DFT results

formula & system & functional & remark & result \\
\hline
the gas-phase ligand exchange MoH(O)2Cl + BH3 → MoH2(O)2 + BH2Cl & - & ωB97X-D3(BJ) & - & internuclear separation of the reacting Mo–Cl bond in the first reactant 2.24 Å; Mayer bond order of the first reactant's reacting molybdenum–chlorine bond 1.00; Hirshfeld atomic charge on molybdenum in reactant 1 0.86 e; length of the reacting B–H bond in the second reactant 1.20 Å; second-reactant Mayer bond order for the B–H bond that undergoes reaction 0.98; Hirshfeld atomic charge q(B) in the second reactant 0.18 e \\
Sn_Mo defect 2.4 Å beneath the Si-terminated hexagonal MoSi2(10-11) surface & - & rev-vdW-DF2 & this method missed its lab check on pure metals; metastable, as a structure with a displaced host atom lies over 1 eV lower & substitutional defect formation energy with chemical potentials from solid α-Sn and solid Mo 4.45 eV; energy of segregation from the corresponding site 4.6 Å deep to this site (negative if favorable) -0.69 eV \\
Rh(CH2CHCH2)(CO)2 adsorbed on the Si-terminated (011) surface of MnP-type RhSi (axes b < a < c) with 20.2 Rh per nm² adsorbed beforehand & 1.58 nm² cell & r²SCAN+rVV10//rev-vdW-DF2 & the same calculation in rev-vdW-DF2 missed its lab check on clean surfaces; an adsorbed state may be short-lived; it may split as it lands & ΔE_ads (negative for stable adsorption) -5.24 eV; adsorption energy difference from the bare surface (positive if weaker) -2.09 eV \\
gas-phase ion-pair formation e⁻ + Sc(SMe)3 → Sc(SMe)2⁺ + SMe⁻ + e⁻ & - & B2GP-PLYP-D3(BJ)//ωB97X-D3(BJ) & not checked against measurements & thermochemical reaction threshold ΔE(0 K) 8.14 eV \\
the gas-phase dissociative electron attachment e⁻ + SbH2(NEt2) → SbH(NEt2) + H⁻ & - & r²SCAN-D4//ωB97X-D3(BJ) & not checked against measurements & thermochemical reaction threshold ΔE(0 K) 1.83 eV \\
aqueous etching reaction in which HF acts with HCl to split the Si–N bond of Si(NH2)(OH)2-NH2 (a model cluster for Si3N4) & 3 further explicit waters, etchant at 1 mol/L, its parts already together, associative path & ωB97M-V/SMD//B3LYP-D4 & this method missed its lab check; ωB97M-V's Si-N barriers are far below those from measured etch rates & ΔG‡ component at 25 °C from the electronic energy in vacuum 38.6 kJ/mol; continuum solvation contribution to the Gibbs energy of activation at 25 °C 19.6 kJ/mol; zero-point vibrational energy (ZPVE) contribution to the Gibbs energy of activation at 25 °C -14.8 kJ/mol; thermal enthalpy part of the Gibbs energy barrier at 25 °C 2.2 kJ/mol; entropy term (-TΔS) of the free energy barrier at 25 °C -4.8 kJ/mol \\
bare hexagonal La2O3(0001) & band of the Hf-Cl stretch of Cl bonded to Hf (mixed with the La-O stretch of O bonded to Hf and two La; one mode per cell) at the reacting site after the step HfCl4 → HfCl3* + Cl*, 1.2 nm² cell & PBEsol & other bonds also changed, which the equation doesn't show; the product may have lower forms & average length of the bonds undergoing the stretching vibration 2.372 Å \\
bare Ni(111) & ordered monolayer of the carboxylic acid C5H10O2 (R-COOH → RCOO* + ½ H2, R = butyl), 5.5 molecules per nm², 2 per cell & BEEF-vdW on rev-vdW-DF2 geometries & not checked against measurements & SAM formation energy per molecule vs the unfunctionalized surface and gas-phase precursor (negative if exothermic) -0.68 eV; WF of the uncoated surface 5.28 eV \\